Simulation summary

monoclinic ZrO$_{2}$, $\mathrm{Y_{Zr}}$-$\mathrm{N_{O}}$ complex, charge +1, spin 1/2, on the O site with 3 Zr at a mean 2.09 Å, about C1 symmetry, nucleus: Zr with 6 O at 2.07 to 2.28 Å and 1 N at 2.28 Å, 2.28 Å from the atom with the most spin
functional: HSE06
quadrupole coupling eQVzz/h of ⁹¹Zr: 29.1 MHz
field-gradient asymmetry η: 0.14
net spin on the atom (in its Voronoi cell): -0.006 electrons
net s spin on the atom (in its PAW sphere): -0.002 electrons
net p spin on the atom (in its PAW sphere): -0.001 electrons
net d spin on the atom (in its PAW sphere): -0.006 electrons

Bi-doped Σ13 (320)[001] symmetric tilt grain boundary in fcc Cu, Γ = 1/0.69 atoms/nm²
functional: RPBE
remark: only its sign in r2SCAN was checked against measurements
Rice-Wang change in the work of separation per solute atom (negative if embrittling) (solute at its most stable site on either fracture surface): -1.39 eV

layered hexagonal AlN alloyed with Y (33.3% of the cation sublattice), flat layers imposed, film constrained in plane to the (0001) net of the wurtzite phase, equibiaxial strain -3%, alloy modeled by one Al$_{32}$Y$_{16}$N$_{48}$ SQS
functional: HSE06 on r2SCAN+rVV10 geometries
remark: this method missed its lab check
calculated band gap (counting any defect levels): 2.6 eV

amorphous Ga-Zn oxide (Ga:Zn = 5:1), O atom (bonded to 3 Ga; 4.00 Å from the defect) at interstitial H (charge -1; as a hydroxyl; nearest metals Ga at 2.3 Å, Ga at 2.4 Å, Ga at 2.6 Å, Zn at 2.7 Å and Ga at 3.1 Å)
functional: HSE06 on r2SCAN geometries
remark: such values missed their lab check; a learned potential made the glass; metals trap two of the electrons
quadrupole coupling C_Q of ¹⁷O: 5.73 MHz

clean α-Al$_{2}$O$_{3}$(1-102) surface, ordered monolayer of the carboxylic acid C9H18O2 (R-COOH → RCOO* + H*, R = octyl, H* on a surface anion), packing density 2.74 molecules/nm², 2 per supercell
functional: r2SCAN+rVV10 on rev-vdW-DF2 geometries
remark: not checked against measurements
reaction energy per molecule (from the uncoated surface and the gas, negative if favourable): -3.69 eV

m-phase ZrO$_{2}$ (P21/c) containing barium at 3.12% and tantalum at 6.25% of all cations, zero stress, one Zr$_{29}$Ta$_{2}$BaO$_{64}$ special quasirandom structure (SQS)
functional: HSE06 on r2SCAN+rVV10 geometries
remark: not checked against measurements
highest filled level relative to the polar Pca21 phase's (aligned at the anions): 0.04 eV
lowest empty level relative to the polar Pca21 phase's (aligned at the anions): -0.07 eV

XeF$_{2}$ on clean GaN(10-10), adsorbed without dissociation, 1.01/nm²
functional: r2SCAN+rVV10
remark: at best metastable, as a reacted form is lower in r2SCAN+rVV10
net Bader charge on the adsorbate: -0.16 e
vacuum level shift on adsorption: -0.24 eV

β-ZrF$_{4}$(100) with one additional formula unit of ZrF$_{4}$, reaction Zr(OCH3)4* → Zr(OCH3)4(g) at the added Zr atom (originally bonded to 6 F), periodic surface cell, 1.54 nm² in area
functional: rev-vdW-DF2//r2SCAN+rVV10
remark: not checked against measurements
desorption energy of the etch product: 2.77 eV

interstitial Ge in amorphous Zr$_{2}$Al$_{2}$O$_{7}$, q = +2, ensemble mean over amorphous models, lowest-energy site in each
functional: r2SCAN
remark: a learned potential made the glass
Bader charge of Ge: 1.33 e
net spin moment: 0.0 μB

Ge(100)-(2×1), with one H on each dimer atom, reaction Ge-H* + ZrCp(NMe2)3 → Ge-Zr(C5H5)(NMe2)2* + HNMe2 (ligand exchange on a hydrogen-ended surface), 1.28 nm² cell
functional: rev-vdW-DF2//r2SCAN+rVV10
remark: not checked against measurements; a lower path may exist
activation barrier (from the adsorbed state): 0.18 eV
transition-state energy (relative to the separated reactants): -0.40 eV
reverse barrier (from the adsorbed products): 0.65 eV
overall barrier (largest rise from any state to a later one, desorption included): 0.46 eV

Re (P63/mmc), free-standing 1.25 nm diameter [0001] nanowire, 37 atoms per repeat, 300 K, current along the wire
functional: PBEsol + non-self-consistent spin-orbit coupling on rescaled r2SCAN geometries
remark: not checked against measurements
ballistic conductance: 9.91 G₀
ballistic conductance per cross-sectional area: 0.634 ×10¹⁵ S/m²
ratio to the bulk's ballistic conductance per area: 0.637
ratio to the bulk's conductivity (at the same constant relaxation time): 0.294

perovskite SrZrO$_{3}$ supercell of 8 formula units with 1 Zr replaced by Mg and 1 O removed, stress-free P1 structure, lowest-energy arrangement identified
functional: LDA
remark: not checked against measurements
calculated band gap: 3.2 eV

β-Si$_{3}$N$_{4}$(0001) with NH$_{2}$ and NH coverages of 6.0 and 6.0 nm⁻², band of the N-H stretch of weakly hydrogen-bonded NH bonded to two Si (one mode per cell) at the reacting site after the step N-H* + MoCl5 → N-MoCl4* + HCl, computational cell 1.5 nm² in area
functional: r2SCAN+rVV10
remark: such values missed their lab check in r2SCAN+rVV10; other bonds also changed, which the equation doesn't show; the product may have lower forms
harmonic wavenumber: 3474 cm-1
harmonic wavenumber with D in place of H: 2539 cm-1

vacant O site near the interface of orthorhombic-phase HfO$_{2}$(100) on amorphous SiO$_{2}$, within a-SiO$_{2}$, 4.6 Å beyond interface 2, first shell of 2 Si
functional: HSE06
remark: one site in one model
net spin moment (charge state 0): 0.00 μB
shortest distance across the vacancy, Si-Si (charge state 0): 2.45 Å

zinc-blende ZnSe, $\mathrm{Pb_{Zn}}$ defect, total magnetic moment 0 μB for q = +2 and 1 μB for q = +1
functional: HISS
remark: such values missed their lab check
relaxation energy (charge +2, from the geometry of charge +1): 0.43 eV
Huang Rhys factor (charge +2, from the geometry of charge +1): 19
effective phonon energy (charge +2, along the +2/+1 configuration coordinate): 21 meV
relaxation energy (charge +1, from the geometry of charge +2): 0.49 eV
Huang Rhys factor (charge +1, from the geometry of charge +2): 22
effective phonon energy (charge +1, along the +2/+1 configuration coordinate): 21 meV

CH$_{3}$CCH$_{3}$* on Al/Cu-terminated θ-CuAl$_{2}$(101)
functional: RPBE//rev-vdW-DF2
remark: the same calculation in rev-vdW-DF2 missed its lab check
formation energy (against CH4(g) and H2(g)): 3.34 eV

amorphous 1:3:6 indium-gallium-zinc oxide, Ga atom (neighbours O at 1.81, 1.84, 1.87 and 1.87 Å; nearest metal Zn at 2.84 Å; 4.39 Å from the defect) at an O vacancy holding one H (charge 0; as H on metal; the missing O was bonded to 1 In, 1 Ga and 1 Zn; nearest metals Ga at 2.1 Å, Zn at 2.2 Å, In at 2.2 Å, Zn at 3.3 Å and Zn at 3.5 Å)
functional: LAK on r2SCAN geometries
remark: not checked against measurements; a learned potential made the glass; it may ionize in a larger cell; the isotropic part lacks core polarization; this form is never the stable one in HSE06
isotropic ⁶⁹Ga hyperfine coupling: 75.5 MHz
principal ⁶⁹Ga hyperfine value (smallest in size): 72.6 MHz
principal ⁶⁹Ga hyperfine value (middle in size): 72.9 MHz
principal ⁶⁹Ga hyperfine value (largest in size): 80.9 MHz

β-Ga$_{2}$O$_{3}$ (C2/m, #12), $\mathrm{Ce_{Ga}}$ defect, octahedrally coordinated Ga site, q = +1, defect density 1e20 cm⁻³, without phonon-carrier scattering
functional: PBEsol (partly with r2SCAN force constants) + T-matrix and Boltzmann transport
remark: the same calculation in r2SCAN missed its lab check on dopants that give free carriers
mean phonon-defect scattering rate from the mass change alone (1.5 THz): 0.67 ns⁻¹
mean phonon-defect scattering rate from the mass change alone (2 THz): 3.4 ns⁻¹
mean phonon-defect scattering rate from the mass change alone (3 THz): 36 ns⁻¹
mean phonon-defect scattering rate from the mass change alone (4 THz): 38 ns⁻¹
mean phonon-defect scattering rate from the mass change alone (6 THz): 16 ns⁻¹

Mg- and Ta-codoped o-ZrO$_{2}$ (Pca2₁), Mg at 3.12% and Ta at 6.25% of the cation sublattice, zero stress, one Zr$_{29}$Ta$_{2}$MgO$_{64}$ special quasirandom structure (SQS)
functional: r2SCAN+rVV10
mean polar displacement of the anions from their fluorite sites: 0.283 Å

amorphous In-Ga-Zn oxide (In:Ga:Zn = 4:1:1), In atom (bonded to 4 O and 1 H; to 6 O without the defect; 2.22 Å from the defect) at an O vacancy holding two H (charge 0; as two H on metals; the missing O was bonded to 4 In; nearest metals In at 2.1 Å, In at 2.2 Å, In at 2.3 Å, In at 2.4 Å and Ga at 3.2 Å)
functional: HSE06 on r2SCAN geometries
remark: such values missed their lab check, which had only other elements; a learned potential made the glass
quadrupole coupling C_Q of ¹¹⁵In: -254 MHz

decomposition of surface-bound cyclo[CH(SiH)CHCHCHCH] to surface cyclopentadienyl and surface SiH on CoSi$_{2}$(110) terminated by both Co and Si
functional: optB88-vdW//rev-vdW-DF2
remark: the same calculation in rev-vdW-DF2 missed its lab check
activation barrier from the adsorbed reactant: 0.60 eV

HfO2 (Pca21), C on O's site next to Sc on Hf's site, charge 0, spin 1/2, on the O site with 3 Hf at a mean 2.10 Å, about C1 symmetry, nucleus: O with 1 C at 1.42 Å, 1 Sc at 2.06 Å and 1 Hf at 2.14 Å, 1.42 Å from the atom with the most spin
functional: HSE06
remark: this charge is never the stable one; the electron may be partly the host's own
isotropic ¹⁷O hyperfine coupling a: -12.9 MHz
axial ¹⁷O hyperfine coupling b (A∥ = a + 2b): -19.4 MHz
quadrupole coupling eQVzz/h of ¹⁷O: -7.57 MHz
field-gradient asymmetry η: 0.66
net spin on the atom (in its Voronoi cell): 0.114 electrons
net s spin on the atom (in its PAW sphere): 0.002 electrons

the gas-phase dissociative electron attachment e⁻ + WCl5(NCMe) → WCl4(NCMe)⁻ (rearranged) + Cl, NCMe: acetonitrile
functional: B2GP-PLYP-D3(BJ)//ωB97X-D3(BJ)
remark: not checked against measurements
thermochemical threshold energy at 0 K: 0.43 eV

S substituted for one Mo atom 2.3 Å beneath the Mo/Si-terminated tetragonal MoSi$_{2}$(110) surface, off-site relaxation of S
functional: rev-vdW-DF2
height of S above the clean surface's top atoms: -1.21 Å
displacement of S from the lattice site: 1.21 Å
distance from S to the nearest Si: 2.25 Å
distance from S to the nearest Mo: 2.51 Å
Bader charge of S: -1.05 e
largest displacement of a host atom: 0.83 Å

Al$_{4}$Sb$_{3}$As (P-43m, #215), $\mathrm{F_{i}}$ defect, alloy with ordered site occupancies
functional: HSE06
remark: a lower state may be missing; spin-orbit coupling matters here, and is left out; this method missed its lab check
transition level above valence band (+1/-1): 0.19 eV
transition level below conduction band (+1/-1): 1.24 eV

gaseous Si(GeH3)(NMe2)3, name: tris(dimethylamino)(germyl)silane
functional: r2SCAN-D4//ωB97X-D3(BJ)
remark: not checked against measurements
vertical ionization energy: 7.10 eV
adiabatic ionization energy: 6.98 eV

substitutional Mg on the Co site at the coincidence-site interface of Si-terminated CoSi$_{2}$(111) and Ta-terminated WC-structured TaN(0001), solute at an Co site, 1.4 Å from the interface plane, 0.86 nm² of interface per solute atom, matching 7:12 surface unit cells, rotated 10.9°, TaN at -2.2% and -2.2% strain
functional: r2SCAN
remark: not checked against measurements; an idealized interface, with no sites tried inside the TaN
segregation energy from its most stable form, off the lattice sites beside an empty Co site, in bulk CoSi2 (negative if bound): -0.91 eV

quartz (SiO$_{2}$) (P3$_{2}$21, #154), $\mathrm{H_{i}}$-$\mathrm{V_{Si}}$ complex, minimum-energy configuration at every charge state
functional: DD-r2SCAN
remark: the supercell may bias an open shell's anisotropy; depends on the cell's size; not checked against measurements
slope of the formation energy with tensile biaxial strain in the (001) plane (charge +1, Fermi level at the valence band top): -73 meV/%
slope of the formation energy with tensile strain under uniaxial stress along [100] (charge +1, Fermi level at the valence band top, minimum over orientations): -103 meV/%
slope of the formation energy with tensile strain under uniaxial stress along [100] (charge +1, Fermi level at the valence band top, maximum over orientations): 20 meV/%

atomic oxygen adsorbed on iridium (111) with CN preadsorbed at 6.8 per nm², slab area 1.03 × 10⁻¹⁴ cm² per cell
functional: optB88-vdW//rev-vdW-DF2
remark: the same calculation in rev-vdW-DF2 missed its lab check on clean surfaces; the layer rearranges into a higher form than its reference, and a lower one may exist; the search may have missed a lower arrangement of the layer
formation energy (against H2O(g) and H2(g)): 0.97 eV
change in adsorption energy from the clean surface (positive if weaker): 0.57 eV

wurtzite ZnO (P63mc), Ag on Zn's site next to a vacancy of O, charge 0, spin 1/2, about Cs symmetry, nucleus: Zn with 3 O at 1.93 to 1.94 Å, 2.79 Å from the atom with the most spin
functional: DD-PBE0 on HSE06 geometries
remark: this charge is never the stable one
quadrupole coupling eQVzz/h of ⁶⁷Zn: 39.4 MHz
net spin on the atom (in its Voronoi cell): 0.124 electrons

Cl on O's site in amorphous InGaZnO4 (cooled at 270 K/ps), at an O site originally bonded to Zn at 1.89 Å, Zn at 1.95 Å, Zn at 2.10 Å, In at 2.17 Å
functional: r2SCAN
remark: a learned potential made the glass; not checked against measurements; one site in one model; includes a lasting rearrangement of the glass
Fermi level, counted upwards from the conduction band minimum, at which the ion takes two electrons and parts into a neutral O vacancy and a distant ion (charge +1): 1.00 eV

the reaction Al(CH3)2Cl* → Al(CH3)2* + Cl* on Al/Rh-terminated RhAl(110) precovered with 15.8 Rh per nm², 1.01 nm² cell
functional: harmonic transition-state theory on optB88-vdW//rev-vdW-DF2
remark: the same calculation in rev-vdW-DF2 missed its lab check on clean surfaces' barriers; an adsorbed state may be short-lived; it may split as it lands; may be too fast, as any rise to the separated fragments isn't counted
log10 of the forward rate constant in s⁻¹ (200 °C): 10.0
log10 of the forward rate constant in s⁻¹ (300 °C): 10.4
log10 of the forward rate constant in s⁻¹ (400 °C): 10.7